DFT results

CoPd2 (space group Immm), spins up-down-up-down / DFT-PBEsol / net magnetization 0.00 μB/atom
Ba<sub>3</sub>V<sub>2</sub>O<sub>7</sub> (space group #139), ↑↓↑↓ spin stacking of (100) planes / DFT-PBEsol / net magnetization 0.00 μB/atom
Gd<sub>6</sub>UO<sub>12</sub> (space group #148) / DFT (LDA) / net magnetization 2.21 μB/atom
MnAu<sub>4</sub>Mg<sub>3</sub> (space group #139) / DFT (LDA) / net magnetization 0.50 μB/atom